## fragmentation of surface-bound BN into adsorbed B and N atoms on the Ni-terminated (100) facet of δ-Ni2Si (Miller indices for b < a < c)
RPBE//rev-vdW-DF2 results
remark: not checked against measurements
reaction energy relative to isolated adsorbed species, without coadsorbate interactions: 1.18 eV

## SiH3(NiPr2) adsorbed on bare Cu(111), coverage 1.14 per nm², intact
rev-vdW-DF2 results
remark: at best metastable, as a reacted form is lower in r2SCAN+rVV10
shortest adsorbate–surface Si–Cu distance: 2.40 angstrom

## reaction SiH2(AsH3)(g) + e⁻ → SiH2⁺(g) + AsH3(g) + 2e⁻
B2GP-PLYP-D3(BJ)//ωB97X-D3(BJ) results
remark: not checked against measurements
thermodynamic threshold (T = 0 K): 9.72 eV

## NiCp2 adsorbed on α-cristobalite SiO2(101) with 4.9 single silanols per nm², not dissociated, surface concentration 0.61E14 cm-2
HSE06-D3//r2SCAN+rVV10 results
remark: the same calculation in r2SCAN+rVV10 missed its lab check
E_ads (negative for stable adsorption): -0.73 eV

## adsorbed SiH3CH3 on Ni–Si-terminated NiSi(010) (lattice constants ordered b < a < c)
RPBE//rev-vdW-DF2 results
remark: the same calculation in rev-vdW-DF2 missed its lab check
adsorption energy (negative values indicate binding): -0.18 eV
formation energy relative to CH4(g), SiH4(g) and H2(g): 0.14 eV

## amorphous In-Ga-Zn oxide (In:Ga:Zn = 1:1:4), Ga atom (bonded to 4 O; 3.59 Å from the defect) at an O vacancy (charge 0; the missing O was bonded to 1 In and 3 Zn; nearest metals Zn at 1.5 Å, Zn at 1.7 Å, In at 1.9 Å, Zn at 2.5 Å and Zn at 3.6 Å)
HSE06 on r2SCAN geometries results
remark: such values missed their lab check; a learned potential made the glass
NQCC C_Q for Ga-71: 11.6 MHz

## (Y, Ta) co-doped SrTiO3 perovskite (1 Y and 1 Ta on Ti sites per 8 f.u.), stress-free P1 cell, most stable ordering found, pseudocubic frame with a ≤ b ≤ c
DFT-LDA results
remark: not checked against measurements; the cell is polar, so this may be a frozen ferroelectric's response; omits the quantum motion that keeps real SrTiO3 non-polar; includes local shifts around the defects
polarization estimated from nominal ionic charges: 20.7 μC cm⁻²

## amorphous InGaZnO4 (cooled at 3 K/ps), O atom (bonded to 2 In, 1 Ga and 1 Zn; 3.65 Å from the defect) at an O vacancy holding one H (charge +1; as H on metal; the missing O was bonded to 1 Ga and 3 Zn; nearest metals Ga at 1.8 Å, Zn at 1.9 Å, Zn at 2.9 Å, Zn at 3.1 Å and Ga at 3.3 Å)
r2SCAN meta-GGA results
remark: such values missed their lab check; a learned potential made the glass; includes a lasting rearrangement of the glass
¹⁷O NMR quadrupolar coupling parameter C_Q: 2.12 MHz
quadrupolar asymmetry parameter η_Q: 0.48

## Mo(110) slab with a p(2×1) array of O adatoms in threefold-coordinated hollows (½ monolayer), Al atom (bonded to 3 Cl, and to O of the surface) of intact adsorbed AlCl3, coverage = 0.89/nm2
RPBE ΔSCF on r2SCAN+rVV10 geometries results
remark: not checked against measurements; at best metastable, as a reacted form is lower
ΔE_B(Al 2p3/2) relative to Al bound to 3 Cl in AlCl3(g), with the adsorbate-free work function φ added to the Fermi-referenced E_B: -2.51 eV

## Ba2Bi3 (Immm), crystal structure from r²SCAN, cell edges a, b, c in order of increasing length
r2SCAN + Boltzmann transport with a constant relaxation time results
remark: this method missed its lab check on Hall coefficients for a constant mean free path; without dispersion, so weakly bound layers or chains may lie too far apart; a component's sign depends on the scattering that is assumed; so anisotropic that a polycrystal's value can lie far from the mean
ordinary R_H (B ∥ a, B → 0, 295 K): -1.60 ×10⁻¹⁰ m³/C
ordinary low-field Hall coefficient R_H for B ∥ b at 295 K (negative for electrons): 14.5 ×10⁻¹⁰ m³/C
low-field ordinary R_H (295 K, H ∥ c): 5.17 ×10⁻¹⁰ m³/C
direction-averaged initial slope dρ_H/dB of the ordinary Hall resistivity at 295 K (negative if electron-like): 6.04 ×10⁻¹⁰ m³/C

## pristine monoclinic HfO2(-111), surface Hf atom (bonded to 6 O and H; 0.9 Å below the adsorbate-free surface's top heavy atom) beside reacted B2H6 (rearranged), coverage = 0.76/nm2
HSE06 ΔSCF on r2SCAN+rVV10 geometries results
remark: its lab check passed, but had no case like this; its calibration, in a metal, may not carry over; other products may be lower; less sure for a transition metal in a compound
Hf 4f7/2 core-level binding energy (CLBE, from the surface's pre-adsorption vacuum level, aligned to one measured peak): 21.63 eV

## amorphous oxide with a metal composition of In:Ga:Zn = 1:3:6, O atom (bonded to 1 Ga and 3 Zn; 3.13 Å from the defect) at an O vacancy holding one H (charge -1; as H on metal; the missing O was bonded to 1 Ga and 3 Zn; nearest metals Ga at 1.8 Å, Zn at 1.9 Å, Zn at 2.2 Å, Zn at 2.6 Å and Zn at 3.3 Å)
HSE06 on r2SCAN geometries results
remark: such values missed their lab check; a learned potential made the glass; metals trap two of the electrons, and in HSE06 such forms are almost never as stable as charge +1
¹⁷O NMR quadrupolar coupling parameter C_Q: 3.59 MHz

## bare TiN(100), surface Ti atom (bonded to 5 N, and to O of the adsorbate; 0.1 Å below the adsorbate-free surface's top heavy atom) beside intact adsorbed EtCOOH, coverage 0.86 per nm²
r2SCAN+rVV10 results
remark: at best metastable, as a reacted form is lower
d_min(Ti–N): 2.09 angstrom
largest bonded Ti–N distance: 2.17 angstrom
Ti(surface)-O(adsorbate) bond distance: 2.17 angstrom

## an interstitial O2 molecule in amorphous In-Ga oxide (In:Ga = 1:1), at a site beside a void where it rests at charge 0 as a triplet O2 molecule, with O bonded to no metal, and O bonded to In at 2.44 Å
HSE06 (relaxed in HSE06) results
remark: a learned potential made the glass; not checked against measurements, and a related check on crystals missed; one site in one model
(0/2−) defect level below the bottom of the conduction band: 0.84 eV
(0/−) defect level below the bottom of the conduction band: 1.14 eV
(−/2−) defect level below the bottom of the conduction band: 0.55 eV

## C2H5/θ-CuAl2(001), Al-terminated surface, supercell area of 1.46 nm²
RPBE//rev-vdW-DF2 results
remark: not checked against measurements; the surface itself rearranges
average formation energy per adsorbate with respect to CH4 and H2 gases, 4.1 adsorbates/nm²: 1.44 eV
average formation energy per adsorbate with respect to CH4 and H2 gases, 4.8 adsorbates/nm²: 1.49 eV
average formation energy per adsorbate with respect to CH4 and H2 gases, 5.5 adsorbates/nm²: 1.60 eV
average formation energy per adsorbate with respect to CH4 and H2 gases, 6.2 adsorbates/nm²: 1.70 eV
average formation energy per adsorbate with respect to CH4 and H2 gases, 8.2 adsorbates/nm²: 2.12 eV
average formation energy per adsorbate with respect to CH4 and H2 gases, 8.9 adsorbates/nm²: 2.37 eV

## Pca2_1 ZrO2 (011) slab in vacuum (8 cation layers), polar axis along c, under +1.5% biaxial strain, clean surfaces labeled by the as-cut polarization
r2SCAN+rVV10 results
remark: not checked against measurements; the film left that phase as it relaxed, and what it became depends on the search
avg. cation Bader charge, cation layer no. 7 from positive polar face: 2.64 e
avg. cation Bader charge, cation layer no. 8 from positive polar face: 2.62 e